[SCAN] cubic perovskite potassium tantalate, -3.6% biaxial strain parallel to (001), zero out-of-plane strain (remark: doubtful): reciprocal of the direction-averaged inverse hole effective mass = 1.392 mₑ